Calculated properties

[r2SCAN+rVV10] 6-cation-layer free-standing (10-10) slab of hexagonal wurtzite ZnO (P63mc), 2×1 cell, bare, doped with 1 Mg for Zn per 34 Å² cell, dopants in the second cation layer (remark: not checked against measurements): ⟨ECoN⟩ of Mg = 4.0, average Mg bond length = 1.957 angstrom, average atoms-in-molecules (AIM) charge on magnesium = 1.66 e, mean change of the bond vectors well away from the dopants = 0.00 angstrom